Simulation summary

Si–O bond cleavage in Si(OH)2F-OSiH3 (a cluster model of SiO2) by H2PO4⁻ in aqueous solution (3 additional explicit water molecules, 1 M etchant, associative mechanism) was studied in LC-ωPBE-D3(BJ)/SMD//B3LYP-D4 (remark: this method missed its lab check; in ωB97M-V/SMD it lies below a neighboring minimum, so is no barrier from that side), where its Gibbs energy of the second transition state relative to the separated reactants (H transfer, 25 °C) equals 35.3 kJ/mol.

Si–Si backbond cleavage by aqueous HF2⁻ at SiF-Si in the H-terminated Si9 dimer cluster model of Si(100) (3 additional explicit water molecules, 1 M etchant, associative mechanism) was studied in LC-ωPBE-D3(BJ)/SMD//B3LYP-D4 (remark: this method missed its lab check; no saddle was found, so a constrained structure stands in for it; in ωB97M-V/SMD it lies below a neighboring minimum, so is no barrier from that side), where its Gibbs energy of the second transition state relative to the separated reactants (Si-Si breaks, 25 °C) equals 84.4 kJ/mol.

Within LC-ωPBE-D3(BJ)/SMD//B3LYP-D4, the wet-etch step in which aqueous F⁻ breaks the B-N bond of the SiBN cluster model B(OH)2-NHSiH3 (3 additional explicit water molecules, 1 M etchant, associative mechanism) (remark: this method missed its lab check; in ωB97M-V/SMD it lies below a neighboring minimum, so is no barrier from that side) is found to have a Gibbs energy of the second transition state relative to the separated reactants (H transfer, 25 °C) of 66.5 kJ/mol.

the aqueous cleavage of the Si-O bond of Si(OH)2-O in the ring Si(OH)2O(Si(OH)2O) (a cluster model of strained SiO2) by HF (3 additional explicit water molecules, 1 M etchant, associative mechanism) was studied in ωB97M-V/C-PCM//B3LYP-D4 (remark: this method missed its lab check; in ωB97M-V/SMD it lies below a neighboring minimum, so is no barrier from that side), where its Gibbs energy of the second transition state relative to the separated reactants (Si-O breaks and H transfer, 25 °C) equals -28.8 kJ/mol.